Relaxed structures from a DFT study of a vacancy of O next to a vacancy of Si in Si2N2O (Cmc21)

They can include metastable forms and reference structures, such as a clean host or a free molecule. Learned potentials proposed many of the starting structures, and made any amorphous part.

A periodic cell (N64O31Si63, net moment 2 μB), relaxed in HSE06:
158
Lattice="-4.4433 -8.2584 -9.7141 4.4433 8.2584 -9.7141 13.33 2.7528 0" pbc="T T T"
N 1.945 -0.686 -17.755
N 6.395 2.08 -17.752
N 11.378 2.077 -17.765
O 8.891 1.151 -17.232
O 13.323 3.893 -17.232
Si 1.561 0.825 -17.013
Si 7.319 0.833 -17.001
Si 10.466 0.838 -16.995
Si 11.742 3.58 -16.988
N 2.495 -2.08 -15.331
N 1.953 0.681 -15.332
N 6.936 0.688 -15.327
N 10.865 0.686 -15.336
N 2.489 3.444 -15.333
N 6.38 3.444 -15.321
N 11.369 3.43 -15.329
O 8.888 4.351 -14.878
O 0.009 -1.139 -14.773
O 8.896 -1.124 -14.8
O 4.443 1.604 -14.789
Si 1.575 -0.834 -14.603
Si 7.32 -0.819 -14.574
Si 10.471 -0.804 -14.565
Si 2.876 1.94 -14.625
Si 6.027 1.935 -14.571
Si 7.341 4.679 -14.575
Si 11.753 1.959 -14.549
Si 10.466 4.671 -14.502
N 2.492 -3.461 -12.908
N 6.4 -3.433 -12.908
N 1.996 -0.705 -12.908
N 6.937 -0.673 -12.901
N 10.839 -0.671 -12.886
N 11.471 1.984 -12.863
N 2.488 2.098 -12.919
N 6.388 2.076 -12.897
N 6.954 4.833 -12.901
N 10.807 4.822 -12.9
N 15.276 7.584 -12.902
O -0.002 -4.36 -12.376
O 4.449 -1.612 -12.39
O 8.881 1.165 -12.373
O 4.449 3.888 -12.376
O 8.885 6.722 -12.337
Si 10.464 6.265 -12.162
Si -1.576 -4.676 -12.135
Si 1.564 -4.703 -12.14
Si 2.903 -2.004 -12.134
Si 6.035 -1.929 -12.149
Si 2.051 0.736 -12.102
Si 7.313 0.834 -12.142
Si 10.447 0.842 -12.122
Si 2.878 3.634 -12.125
Si 6.039 3.592 -12.145
Si 7.338 6.347 -12.137
N -1.956 -4.826 -10.464
N 1.948 -4.826 -10.469
N 6.935 -4.827 -10.48
N 2.52 -2.085 -10.47
N 6.39 -2.075 -10.477
N 1.997 0.67 -10.454
N 6.925 0.675 -10.475
N 10.824 0.679 -10.455
N 2.486 3.439 -10.466
N 6.397 3.433 -10.471
N 6.928 6.179 -10.469
N 10.802 6.218 -10.457
N 15.282 8.939 -10.477
N 11.388 8.951 -10.466
N 11.515 3.482 -10.26
O 4.447 -3.91 -9.955
O 8.878 -1.148 -9.962
O 4.442 1.62 -9.961
O 8.892 4.35 -9.971
O 4.441 7.113 -9.956
O 13.322 7.12 -9.95
O 0 -6.643 -9.945
O 0.032 -1.219 -9.947
Si -1.574 -6.335 -9.714
Si 1.575 -6.336 -9.71
Si 2.879 -3.601 -9.701
Si 6.022 -3.584 -9.715
Si 1.578 -0.874 -9.692
Si 7.307 -0.831 -9.714
Si 10.448 -0.828 -9.711
Si 6.029 1.929 -9.715
Si 11.79 1.901 -9.727
Si 2.891 1.968 -9.667
Si 7.329 4.677 -9.72
Si 10.463 4.702 -9.737
Si 6.015 7.424 -9.718
Si 11.739 7.431 -9.72
Si 14.884 7.445 -9.706
Si 16.2 10.187 -9.717
N 6.399 -3.434 -8.053
N -1.953 -6.188 -8.039
N 2.486 -3.427 -8.04
N 1.966 -0.673 -8.039
N 6.934 -0.682 -8.047
N 10.822 -0.685 -8.039
N 11.423 2.046 -8.031
N 2.489 2.084 -8.022
N 6.393 2.067 -8.044
N 6.946 4.82 -8.044
N 10.82 4.829 -8.035
N 11.383 7.587 -8.038
N 15.282 7.585 -8.041
O -0.006 -4.36 -7.524
O 4.449 -1.611 -7.54
O 8.887 1.151 -7.527
O 4.445 3.896 -7.526
O 13.334 3.904 -7.527
O 8.888 6.666 -7.512
Si -1.579 -4.672 -7.297
Si 1.569 -4.674 -7.28
Si 2.884 -1.925 -7.275
Si 6.023 -1.935 -7.277
Si 1.567 0.828 -7.271
Si 7.315 0.818 -7.282
Si 10.46 0.832 -7.29
Si 2.871 3.6 -7.267
Si 6.021 3.576 -7.29
Si 11.754 3.58 -7.306
Si 7.32 6.329 -7.294
Si 10.465 6.339 -7.289
N 2.495 -2.068 -5.611
N 6.403 -2.085 -5.626
N 1.948 0.683 -5.605
N 6.936 0.67 -5.613
N 10.834 0.684 -5.615
N 2.494 3.442 -5.601
N 6.397 3.422 -5.619
N 11.383 3.435 -5.625
N 10.843 6.194 -5.613
O 0 -1.146 -5.099
O 8.885 -1.146 -5.095
O 4.44 1.614 -5.101
O 8.893 4.367 -5.096
Si 10.445 -0.815 -4.863
Si 6.017 1.91 -4.859
Si 11.758 1.93 -4.866
Si 7.318 4.661 -4.871
Si 10.471 4.681 -4.869
Si 7.299 -0.852 -4.845
Si 1.573 -0.83 -4.849
Si 2.869 1.929 -4.85
N 1.94 -0.683 -3.179
N 6.936 -0.688 -3.18
N 2.491 2.075 -3.179
N 6.386 2.061 -3.186
N 11.378 2.074 -3.193
O 8.879 1.152 -2.669
O 13.331 3.901 -2.668
Si 1.573 0.824 -2.426
Si 7.304 0.807 -2.431
Si 10.447 0.842 -2.431
Si 11.76 3.579 -2.434
N 1.949 0.678 -0.752

A periodic cell (N64O31Si63, charge -1, net moment 1 μB), relaxed in HSE06:
158
Lattice="-4.4433 -8.2584 -9.7141 4.4433 8.2584 -9.7141 13.33 2.7528 0" pbc="T T T"
N 1.944 -0.687 -17.75
N 6.404 2.087 -17.751
N 11.374 2.078 -17.751
O 8.898 1.149 -17.224
O 13.321 3.892 -17.223
Si 1.557 0.824 -17.006
Si 7.326 0.836 -16.998
Si 10.476 0.838 -16.961
Si 11.739 3.573 -16.948
N 2.508 -2.075 -15.33
N 1.972 0.685 -15.333
N 6.931 0.688 -15.329
N 10.872 0.674 -15.314
N 2.49 3.448 -15.332
N 6.382 3.448 -15.317
N 11.371 3.428 -15.297
O 0.018 -1.114 -14.854
O 8.889 4.363 -14.903
O 8.882 -1.137 -14.846
O 4.45 1.616 -14.771
Si 1.564 -0.831 -14.615
Si 7.318 -0.824 -14.582
Si 10.457 -0.814 -14.552
Si 2.88 1.945 -14.622
Si 6.037 1.937 -14.564
Si 7.353 4.682 -14.575
Si 11.761 1.951 -14.451
Si 10.468 4.674 -14.471
N 2.476 -3.452 -12.91
N 6.397 -3.433 -12.913
N 10.756 -0.755 -12.871
N 1.99 -0.699 -12.915
N 6.934 -0.677 -12.909
N 2.482 2.104 -12.917
N 6.412 2.074 -12.895
N 6.97 4.836 -12.897
N 10.724 4.886 -12.878
N 15.289 7.592 -12.903
N 11.521 1.946 -12.837
O -0.023 -4.367 -12.376
O 4.445 -1.616 -12.394
O 8.907 1.129 -12.369
O 4.461 3.879 -12.375
O 8.85 6.818 -12.301
Si 6.033 -1.928 -12.152
Si 10.522 0.851 -12.168
Si 10.427 6.318 -12.17
Si -1.604 -4.694 -12.141
Si 1.543 -4.69 -12.141
Si 2.894 -1.994 -12.138
Si 2.029 0.74 -12.107
Si 7.352 0.826 -12.145
Si 2.886 3.636 -12.124
Si 6.056 3.588 -12.146
Si 7.326 6.357 -12.131
N -1.958 -4.843 -10.461
N 1.935 -4.814 -10.469
N 6.926 -4.829 -10.48
N 2.521 -2.077 -10.472
N 6.384 -2.078 -10.478
N 1.993 0.674 -10.457
N 6.929 0.669 -10.479
N 10.826 0.662 -10.461
N 2.49 3.445 -10.465
N 6.404 3.429 -10.471
N 6.909 6.171 -10.465
N 10.789 6.249 -10.459
N 15.285 8.943 -10.474
N 11.402 8.972 -10.464
N 11.528 3.487 -10.277
O 4.444 1.62 -9.962
O 8.894 4.362 -9.974
O 0.003 -6.652 -9.933
O 4.443 -3.909 -9.947
O 0.033 -1.219 -9.938
O 8.875 -1.17 -9.949
O 4.433 7.119 -9.945
O 13.324 7.127 -9.949
Si 11.78 1.897 -9.761
Si 10.474 4.712 -9.773
Si -1.575 -6.343 -9.712
Si 1.576 -6.328 -9.707
Si 2.874 -3.594 -9.702
Si 6.021 -3.585 -9.706
Si 1.574 -0.87 -9.693
Si 7.309 -0.836 -9.714
Si 10.448 -0.831 -9.724
Si 6.035 1.922 -9.721
Si 2.892 1.97 -9.669
Si 7.333 4.675 -9.72
Si 6.008 7.42 -9.71
Si 11.739 7.444 -9.723
Si 14.886 7.451 -9.699
Si 16.192 10.193 -9.699
N 6.927 -0.682 -8.05
N 10.828 4.834 -8.059
N -1.953 -6.194 -8.036
N 2.48 -3.422 -8.041
N 6.404 -3.44 -8.046
N 1.972 -0.67 -8.041
N 10.82 -0.692 -8.043
N 11.417 2.045 -8.05
N 2.487 2.084 -8.025
N 6.393 2.066 -8.048
N 6.946 4.818 -8.043
N 11.384 7.595 -8.04
N 15.284 7.587 -8.036
O -0.006 -4.367 -7.52
O 4.45 -1.616 -7.538
O 8.886 1.146 -7.533
O 4.443 3.889 -7.526
O 13.333 3.899 -7.527
O 8.888 6.663 -7.527
Si -1.583 -4.675 -7.3
Si 1.57 -4.671 -7.275
Si 2.886 -1.923 -7.273
Si 6.028 -1.941 -7.272
Si 1.567 0.828 -7.272
Si 7.315 0.816 -7.286
Si 10.462 0.83 -7.305
Si 2.866 3.599 -7.26
Si 6.019 3.574 -7.293
Si 11.748 3.577 -7.326
Si 7.323 6.328 -7.294
Si 10.467 6.337 -7.304
N 2.489 -2.068 -5.611
N 6.411 -2.081 -5.628
N 1.949 0.675 -5.607
N 6.942 0.677 -5.616
N 10.829 0.686 -5.623
N 2.486 3.427 -5.6
N 6.393 3.426 -5.622
N 11.374 3.438 -5.64
N 10.829 6.194 -5.623
O -0.01 -1.143 -5.12
O 8.885 -1.141 -5.076
O 4.444 1.609 -5.107
O 8.887 4.357 -5.088
Si 1.561 -0.835 -4.853
Si 10.446 -0.81 -4.864
Si 6.019 1.913 -4.861
Si 11.75 1.936 -4.878
Si 7.312 4.665 -4.87
Si 10.465 4.682 -4.876
Si 7.294 -0.849 -4.841
Si 2.872 1.92 -4.849
N 1.897 -0.7 -3.177
N 6.926 -0.648 -3.181
N 2.511 2.037 -3.175
N 6.389 2.082 -3.189
N 11.383 2.079 -3.199
O 8.889 1.168 -2.668
O 13.327 3.914 -2.655
Si 1.568 0.815 -2.424
Si 7.31 0.833 -2.432
Si 10.455 0.848 -2.429
Si 11.757 3.583 -2.433
N 1.95 0.667 -0.75

A periodic cell (N64O31Si63, charge -2), relaxed in HSE06:
158
Lattice="-4.4433 -8.2584 -9.7141 4.4433 8.2584 -9.7141 13.33 2.7528 0" pbc="T T T"
N 1.931 -0.694 -17.751
N 6.403 2.089 -17.751
N 11.373 2.075 -17.768
O 8.897 1.147 -17.241
O 13.32 3.895 -17.235
Si 1.554 0.819 -17.01
Si 7.326 0.833 -17.003
Si 10.474 0.831 -16.98
Si 11.736 3.572 -16.967
N 2.504 -2.08 -15.326
N 1.972 0.681 -15.336
N 6.938 0.698 -15.33
N 10.872 0.662 -15.342
N 2.487 3.439 -15.328
N 11.357 3.424 -15.327
N 6.372 3.452 -15.317
O 0.017 -1.11 -14.909
O 8.88 4.361 -14.934
O 8.882 -1.133 -14.842
O 4.451 1.612 -14.759
Si 1.554 -0.835 -14.621
Si 7.319 -0.816 -14.579
Si 2.878 1.937 -14.619
Si 6.039 1.941 -14.562
Si 7.351 4.684 -14.58
Si 10.458 -0.808 -14.548
Si 11.756 1.942 -14.486
Si 10.461 4.675 -14.499
N 2.477 -3.452 -12.907
N 6.398 -3.428 -12.915
N 10.756 -0.75 -12.867
N 1.971 -0.703 -12.917
N 6.939 -0.666 -12.905
N 11.54 1.927 -12.889
N 2.474 2.093 -12.914
N 6.422 2.079 -12.895
N 6.971 4.839 -12.901
N 10.717 4.897 -12.923
N 15.288 7.58 -12.895
O -0.022 -4.374 -12.378
O 4.442 -1.61 -12.398
O 8.922 1.138 -12.368
O 4.463 3.867 -12.368
O 8.858 6.817 -12.292
Si 6.033 -1.92 -12.16
Si 10.55 0.878 -12.158
Si 10.436 6.294 -12.158
Si -1.608 -4.686 -12.139
Si 1.544 -4.692 -12.141
Si 2.889 -1.989 -12.137
Si 1.993 0.736 -12.102
Si 7.371 0.836 -12.145
Si 2.886 3.624 -12.121
Si 6.065 3.59 -12.141
Si 7.336 6.357 -12.127
N -1.958 -4.837 -10.458
N 1.938 -4.816 -10.469
N 6.925 -4.83 -10.49
N 2.524 -2.074 -10.47
N 6.388 -2.073 -10.487
N 1.993 0.665 -10.454
N 6.934 0.675 -10.482
N 10.843 0.689 -10.451
N 2.488 3.434 -10.464
N 6.419 3.434 -10.468
N 6.917 6.166 -10.462
N 10.798 6.231 -10.453
N 15.291 8.936 -10.482
N 11.398 8.967 -10.463
N 11.604 3.506 -10.243
O 4.442 -3.907 -9.954
O 8.884 -1.159 -9.955
O 4.449 1.626 -9.959
O 8.929 4.365 -9.962
O 4.436 7.12 -9.961
O 0.001 -6.647 -9.933
O 0.03 -1.268 -9.9
O 13.323 7.139 -9.945
Si 10.56 4.645 -9.764
Si -1.577 -6.337 -9.712
Si 1.577 -6.331 -9.709
Si 2.872 -3.591 -9.705
Si 6.021 -3.582 -9.721
Si 1.551 -0.879 -9.685
Si 7.319 -0.83 -9.724
Si 10.461 -0.8 -9.728
Si 6.042 1.928 -9.721
Si 2.891 1.959 -9.667
Si 11.781 1.984 -9.737
Si 7.379 4.672 -9.717
Si 6.013 7.413 -9.713
Si 11.728 7.428 -9.723
Si 14.886 7.445 -9.706
Si 16.195 10.19 -9.714
N 6.406 -3.437 -8.064
N 6.924 -0.677 -8.063
N -1.95 -6.202 -8.035
N 2.475 -3.421 -8.042
N 1.974 -0.664 -8.036
N 10.806 -0.706 -8.035
N 11.438 2.006 -7.992
N 2.492 2.08 -8.021
N 6.399 2.067 -8.047
N 6.96 4.818 -8.04
N 10.784 4.846 -8.01
N 11.378 7.595 -8.037
N 15.291 7.581 -8.048
O 4.447 -1.62 -7.553
O -0.012 -4.374 -7.517
O 8.887 1.132 -7.518
O 4.449 3.889 -7.521
O 13.33 3.915 -7.502
O 8.876 6.713 -7.503
Si 11.733 3.575 -7.356
Si -1.591 -4.68 -7.299
Si 1.566 -4.671 -7.277
Si 2.882 -1.919 -7.276
Si 6.027 -1.938 -7.291
Si 1.556 0.831 -7.268
Si 7.318 0.812 -7.284
Si 10.47 0.819 -7.288
Si 2.869 3.597 -7.26
Si 6.029 3.577 -7.294
Si 7.322 6.331 -7.291
Si 10.45 6.341 -7.291
N 6.41 -2.08 -5.654
N 2.489 -2.065 -5.612
N 1.951 0.675 -5.602
N 6.938 0.669 -5.616
N 10.816 0.675 -5.599
N 2.485 3.427 -5.599
N 6.399 3.423 -5.62
N 11.38 3.441 -5.638
N 10.816 6.213 -5.604
O -0.011 -1.151 -5.109
O 8.879 -1.158 -5.067
O 4.445 1.613 -5.103
O 8.889 4.359 -5.08
Si 10.44 -0.821 -4.854
Si 6.022 1.909 -4.86
Si 11.746 1.938 -4.887
Si 7.316 4.665 -4.868
Si 10.473 4.684 -4.884
Si 7.285 -0.861 -4.838
Si 1.559 -0.834 -4.85
Si 2.87 1.922 -4.846
N 1.903 -0.701 -3.174
N 6.921 -0.653 -3.181
N 2.511 2.04 -3.172
N 6.394 2.08 -3.188
N 11.382 2.077 -3.202
O 8.889 1.16 -2.665
O 13.329 3.91 -2.657
Si 1.571 0.814 -2.424
Si 7.307 0.822 -2.43
Si 10.457 0.843 -2.434
Si 11.756 3.582 -2.443
N 1.952 0.666 -0.75

A periodic cell (N64O31Si63, net moment 2 μB), relaxed in DD-r2SCAN (31.1% exact exchange):
158
Lattice="-4.4162 -8.2106 -9.6588 4.4162 8.2106 -9.6588 13.2486 2.7369 0" pbc="T T T"
N 1.926 -0.684 -17.651
N 11.312 2.064 -17.659
N 6.35 2.067 -17.649
O 8.835 1.146 -17.137
O 13.239 3.873 -17.134
Si 1.549 0.82 -16.915
Si 7.272 0.829 -16.904
Si 10.398 0.834 -16.899
Si 11.668 3.563 -16.888
N 2.487 -2.066 -15.241
N 1.935 0.678 -15.242
N 6.897 0.687 -15.239
N 10.79 0.682 -15.247
N 2.479 3.426 -15.242
N 6.333 3.427 -15.232
N 11.303 3.414 -15.235
O 8.832 4.327 -14.81
O 0.01 -1.142 -14.698
O 8.84 -1.12 -14.72
O 4.414 1.592 -14.703
Si 1.566 -0.831 -14.52
Si 7.274 -0.815 -14.492
Si 10.404 -0.803 -14.482
Si 2.857 1.928 -14.54
Si 5.987 1.924 -14.488
Si 11.686 1.945 -14.479
Si 7.298 4.653 -14.494
Si 10.395 4.649 -14.409
N 2.481 -3.442 -12.833
N 6.354 -3.413 -12.832
N 1.974 -0.702 -12.832
N 6.901 -0.67 -12.826
N 10.766 -0.673 -12.81
N 11.42 1.953 -12.79
N 2.472 2.084 -12.842
N 6.347 2.064 -12.823
N 6.921 4.805 -12.826
N 10.697 4.783 -12.813
N 15.178 7.54 -12.826
O -0.003 -4.332 -12.308
O 4.421 -1.598 -12.326
O 8.83 1.164 -12.308
O 4.422 3.866 -12.31
O 8.826 6.706 -12.264
Si -1.566 -4.652 -12.065
Si 1.553 -4.675 -12.071
Si 2.885 -1.99 -12.065
Si 5.996 -1.915 -12.08
Si 7.27 0.832 -12.074
Si 2.861 3.614 -12.056
Si 6.002 3.574 -12.077
Si 10.392 6.228 -12.099
Si 7.294 6.314 -12.067
Si 2.026 0.732 -12.032
Si 10.38 0.825 -12.048
N -1.94 -4.798 -10.402
N 1.929 -4.794 -10.408
N 6.897 -4.796 -10.418
N 2.512 -2.07 -10.409
N 6.343 -2.06 -10.416
N 1.975 0.668 -10.393
N 6.889 0.675 -10.415
N 10.753 0.674 -10.392
N 2.477 3.421 -10.404
N 6.352 3.415 -10.411
N 6.889 6.144 -10.406
N 10.729 6.187 -10.397
N 11.324 8.903 -10.404
N 15.182 8.89 -10.414
N 11.453 3.46 -10.187
O -0.001 -6.608 -9.891
O 4.419 -3.89 -9.901
O 0.033 -1.223 -9.89
O 8.822 -1.144 -9.91
O 4.414 1.607 -9.908
O 8.837 4.321 -9.916
O 4.412 7.07 -9.901
O 13.24 7.077 -9.896
Si -1.564 -6.302 -9.657
Si 1.564 -6.3 -9.655
Si 5.983 -3.564 -9.659
Si 7.261 -0.826 -9.658
Si 10.381 -0.829 -9.653
Si 5.99 1.917 -9.66
Si 11.722 1.879 -9.665
Si 7.285 4.649 -9.665
Si 10.397 4.682 -9.685
Si 5.976 7.379 -9.661
Si 11.667 7.389 -9.666
Si 14.792 7.402 -9.651
Si 16.1 10.128 -9.659
Si 2.861 -3.581 -9.646
Si 1.569 -0.87 -9.636
Si 2.873 1.955 -9.612
N -1.937 -6.155 -7.99
N 2.474 -3.408 -7.993
N 6.354 -3.415 -8.005
N 1.949 -0.67 -7.991
N 6.895 -0.68 -8.001
N 10.748 -0.684 -7.99
N 11.356 2.032 -7.983
N 2.478 2.07 -7.974
N 6.347 2.053 -7.997
N 6.908 4.79 -7.996
N 10.749 4.799 -7.991
N 11.317 7.542 -7.992
N 15.182 7.539 -7.993
O -0.007 -4.333 -7.486
O 4.421 -1.599 -7.5
O 8.832 1.147 -7.488
O 4.417 3.876 -7.486
O 13.251 3.882 -7.487
O 8.833 6.63 -7.474
Si -1.57 -4.645 -7.254
Si 11.682 3.561 -7.264
Si 7.276 6.293 -7.253
Si 1.557 -4.645 -7.238
Si 2.868 -1.913 -7.232
Si 5.985 -1.923 -7.234
Si 1.556 0.824 -7.229
Si 7.27 0.815 -7.241
Si 10.393 0.828 -7.247
Si 2.853 3.579 -7.225
Si 5.983 3.556 -7.249
Si 10.399 6.303 -7.249
N 2.483 -2.053 -5.577
N 6.36 -2.071 -5.593
N 1.929 0.681 -5.571
N 6.899 0.668 -5.58
N 10.761 0.682 -5.581
N 2.484 3.423 -5.567
N 6.351 3.405 -5.585
N 11.317 3.418 -5.591
N 10.77 6.16 -5.58
O -0.002 -1.141 -5.075
O 8.831 -1.141 -5.07
O 4.412 1.602 -5.076
O 8.838 4.338 -5.07
Si 1.56 -0.826 -4.821
Si 7.255 -0.848 -4.817
Si 10.38 -0.81 -4.834
Si 2.852 1.916 -4.822
Si 5.979 1.897 -4.831
Si 11.686 1.919 -4.838
Si 7.274 4.633 -4.843
Si 10.405 4.654 -4.841
N 1.916 -0.682 -3.158
N 6.899 -0.685 -3.16
N 6.341 2.048 -3.167
N 2.482 2.059 -3.158
N 11.313 2.062 -3.172
O 8.824 1.149 -2.657
O 13.248 3.885 -2.654
Si 1.561 0.82 -2.411
Si 7.259 0.803 -2.418
Si 10.381 0.839 -2.416
Si 11.688 3.561 -2.42
N 1.931 0.675 -0.745

A periodic cell (N64O31Si63, charge -1, net moment 1 μB), relaxed in DD-r2SCAN (31.1% exact exchange):
158
Lattice="-4.4162 -8.2106 -9.6588 4.4162 8.2106 -9.6588 13.2486 2.7369 0" pbc="T T T"
N 1.929 -0.684 -17.647
N 6.361 2.075 -17.647
N 11.311 2.066 -17.648
O 8.845 1.147 -17.128
O 13.241 3.873 -17.128
Si 1.549 0.821 -16.909
Si 7.284 0.835 -16.9
Si 10.412 0.836 -16.864
Si 11.671 3.554 -16.851
N 2.502 -2.06 -15.24
N 1.957 0.684 -15.244
N 6.894 0.688 -15.239
N 10.8 0.672 -15.225
N 2.481 3.431 -15.243
N 6.339 3.432 -15.227
N 11.309 3.41 -15.208
O 0.02 -1.112 -14.783
O 8.828 -1.131 -14.765
O 8.837 4.336 -14.824
O 4.423 1.607 -14.684
Si 1.555 -0.826 -14.532
Si 7.275 -0.817 -14.498
Si 10.393 -0.809 -14.468
Si 2.863 1.934 -14.537
Si 6 1.927 -14.479
Si 7.311 4.655 -14.492
Si 11.696 1.938 -14.37
Si 10.403 4.644 -14.387
N 2.468 -3.432 -12.834
N 6.353 -3.412 -12.837
N 10.686 -0.751 -12.796
N 1.97 -0.695 -12.84
N 6.9 -0.672 -12.832
N 11.468 1.931 -12.765
N 2.466 2.091 -12.841
N 6.372 2.062 -12.819
N 6.934 4.808 -12.822
N 10.643 4.856 -12.801
N 15.193 7.549 -12.827
O -0.022 -4.338 -12.31
O 4.418 -1.601 -12.328
O 8.858 1.128 -12.302
O 4.435 3.856 -12.309
O 8.797 6.787 -12.232
Si -1.593 -4.663 -12.072
Si 1.533 -4.66 -12.072
Si 2.877 -1.979 -12.07
Si 5.996 -1.913 -12.082
Si 7.313 0.825 -12.075
Si 10.464 0.851 -12.1
Si 2.869 3.616 -12.055
Si 6.02 3.569 -12.076
Si 7.283 6.324 -12.061
Si 10.362 6.284 -12.099
Si 2.004 0.738 -12.037
N -1.939 -4.811 -10.4
N 1.919 -4.782 -10.407
N 6.891 -4.797 -10.418
N 2.514 -2.061 -10.411
N 6.34 -2.062 -10.416
N 1.974 0.674 -10.397
N 6.896 0.669 -10.417
N 10.757 0.663 -10.399
N 2.481 3.428 -10.403
N 6.36 3.412 -10.409
N 6.874 6.138 -10.403
N 10.72 6.218 -10.396
N 11.339 8.925 -10.402
N 15.187 8.895 -10.413
N 11.467 3.471 -10.204
O 0.004 -6.614 -9.879
O 4.417 -3.888 -9.892
O 0.037 -1.218 -9.878
O 8.822 -1.164 -9.896
O 4.417 1.609 -9.909
O 8.842 4.336 -9.918
O 4.407 7.077 -9.892
O 13.244 7.086 -9.895
Si -1.562 -6.305 -9.656
Si 1.567 -6.289 -9.651
Si 7.266 -0.83 -9.658
Si 10.384 -0.825 -9.669
Si 5.997 1.911 -9.665
Si 11.714 1.88 -9.701
Si 7.289 4.649 -9.664
Si 10.408 4.693 -9.713
Si 5.972 7.378 -9.654
Si 11.671 7.404 -9.666
Si 2.859 -3.572 -9.646
Si 5.984 -3.563 -9.65
Si 1.567 -0.864 -9.636
Si 2.875 1.959 -9.614
Si 14.797 7.409 -9.643
Si 16.096 10.135 -9.644
N -1.934 -6.158 -7.988
N 2.471 -3.401 -7.993
N 6.362 -3.42 -7.998
N 1.959 -0.665 -7.993
N 6.892 -0.679 -8.002
N 10.75 -0.687 -7.996
N 11.352 2.035 -8.001
N 2.478 2.072 -7.977
N 6.35 2.053 -8
N 6.91 4.789 -7.995
N 10.76 4.807 -8.01
N 15.187 7.543 -7.988
N 11.321 7.552 -7.992
O -0.005 -4.336 -7.48
O 4.426 -1.604 -7.496
O 8.833 1.144 -7.492
O 4.417 3.87 -7.486
O 13.254 3.879 -7.486
O 8.836 6.628 -7.488
Si -1.571 -4.645 -7.258
Si 10.399 0.828 -7.263
Si 5.982 3.555 -7.251
Si 11.679 3.56 -7.282
Si 7.28 6.294 -7.252
Si 10.403 6.304 -7.26
Si 1.561 -4.641 -7.233
Si 2.872 -1.91 -7.23
Si 5.993 -1.929 -7.228
Si 1.559 0.826 -7.229
Si 7.272 0.813 -7.243
Si 2.85 3.581 -7.218
N 2.481 -2.052 -5.576
N 6.37 -2.067 -5.593
N 1.933 0.674 -5.572
N 6.906 0.676 -5.582
N 10.759 0.687 -5.589
N 2.477 3.41 -5.565
N 6.351 3.41 -5.587
N 11.312 3.422 -5.604
N 10.759 6.162 -5.587
O -0.008 -1.137 -5.094
O 8.833 -1.133 -5.05
O 4.418 1.599 -5.081
O 8.834 4.33 -5.061
Si 1.552 -0.829 -4.824
Si 7.252 -0.843 -4.813
Si 10.384 -0.804 -4.836
Si 2.856 1.91 -4.82
Si 5.982 1.902 -4.832
Si 11.681 1.925 -4.849
Si 7.27 4.639 -4.842
Si 10.401 4.656 -4.846
N 1.881 -0.696 -3.156
N 6.891 -0.646 -3.161
N 2.502 2.026 -3.155
N 6.346 2.069 -3.168
N 11.32 2.068 -3.179
O 8.836 1.164 -2.656
O 13.248 3.896 -2.643
Si 1.559 0.813 -2.409
Si 7.267 0.829 -2.417
Si 10.392 0.846 -2.415
Si 11.688 3.566 -2.418
N 1.935 0.667 -0.744
